Computed values

A sheet of HfZrS3Se (C2/m) (5 layers) was studied in HSEsol, where its computed min. direct gap equals 1.492 eV and its direction-averaged hole mass m_h (harmonic mean) equals 0.249 m_e. The point defect Pb_Ti (site 2 of 3) in HfTi3C3N (No. 160) (Pb doping level: 8.33%) was studied in DFT (LDA), where its electronic density of states near the Fermi level (within about 0.4 eV) equals 0.254 states/eV per atom. A (11-20) slab of PbSnSe2 (No. 166) (4.3 Å thick) was studied in optB88-vdW (remark: doubtful: it includes the strain energy of another functional's geometry), where its γ_surf equals 0.31 J m-2. ordered HfSe1.5Te0.5 (No. 6) was studied in rVV10, where its electronic density of states near the Fermi level (within about 0.4 eV) equals 0.147 states/eV per atom. The (100) surface of SrCu2AsSb (P4/nmm) (8.8 Å film) was studied in hybrid DFT (HSE06), where its computed bandgap energy equals 0.00 eV. LiBa2CuP2 (No. 187) was studied in DFT (PBEsol), where its lowest optical phonon frequency at Γ (imaginary shown as negative) equals 67.63 cm^-1. Within r2SCAN-L, a neutral Ni vacancy (site 4 of 4) in RhNi4CuAl6 (Amm2) (24-atom cell) is found to have an electronic density of states near the Fermi level (within about 0.4 eV) of 0.384 states/eV per atom. Within DFT (r2SCAN), a (100) slab of Nb6MoRu (No. 139) (9.1 Å thick) is found to have a work function φ of 4.36 eV. Within MACE-MPA-0 (machine-learned potential), the (001) surface of PdNi2B (Cmcm) (13.3 Å film) is found to have a γ_surf of 2.11 J m-2. The neutral point defect V_In in GdCu4In (No. 216) (24-atom supercell, referenced to the pure elements) was studied in DFT (PBEsol), where its energy of formation equals 2.10 eV. The neutral point defect Ga_Al (site 3 of 3) in In2Ga2Al3As7 (No. 8) (cell size N_atoms = 56) was studied in r2SCAN+D3(BJ), where its computed largest E_g near the Fermi energy equals 0.797 eV and its computed HOMO-LUMO gap equals 0.797 eV. The neutral point defect V_Zr in ordered Hf0.5Zr0.5O2 (No. 109) (cell size N_atoms = 48) was studied in hybrid DFT (HSE06), where its maximum atomic displacement in the host lattice equals 0.248 Å. Within AM05, a (111) film of NbW (about 7 Å thick, with Mo for the outermost Nb) is found to have an electronic density of states near the Fermi level (within about 0.2 eV) of 0.918 states/eV per atom. ordered Mg0.2Cd0.8Se (No. 8) was studied in PET-OMat-S+D3(BJ) (machine-learned potential), where its lowest optical phonon frequency at Γ (imaginary shown as negative) equals 35.58 cm^-1. Within SOGGA, Al substituting for Si (site 5 of 5) in Sn3Si5C6Ge2 (P1) (1 in 10) (remark: doubtful: it includes the strain energy of another functional's geometry) is found to have a substitution energy E_sub of -0.81 eV. BaAgAlH6 (F-43m) was studied in DFT (PBEsol), where its V/N equals 12.5 Å3/atom. A (110) slab of rock-salt NpTe (8.6 Å thick) was studied in DFT (PBEsol), where its average nearest-neighbor distance ⟨d_NN⟩ equals 3.031 Å, its distance between the top and bottom atomic planes of the slab equals 7.031 Å and its closest atom–atom distance equals 2.981 Å. A (010) slab of ZrPd2Si2 (No. 36) (5.6 Å thick) was studied in DFT (PBEsol), where its work function φ equals 4.27 eV. A (010) slab of SrCa2Te3 (No. 71) (12.8 Å thick) was studied in r2SCAN+D3(BJ)-ATM, where its ionization potential (IP) equals 4.82 eV. The neutral point defect F_i in ScAl2N3 (No. 8) (36-atom supercell, referenced to the pure elements) was studied in DFT (r2SCAN), where its energy of formation equals -0.85 eV. Within DFT (PBEsol), Zr5AgIn4 (P4/mmm) is found to have a heat of formation of -0.34 eV per atom. Within TM, a (100) slab of PdAu6In2 (No. 12) (8.9 Å thick) is found to have a work function φ of 4.49 eV. Nb4N5 (I4/m) was studied in hybrid DFT (HSE06), where its electronic density of states near the Fermi level (within about 0.2 eV) equals 0.158 states/eV per atom. The neutral point defect V_Pd in Y2Pd2Ga3 (No. 12) (28-atom supercell, referenced to the pure elements) was studied in DFT (LDA) (remark: doubtful: it includes the strain energy of another functional's geometry), where its energy of formation equals 2.33 eV.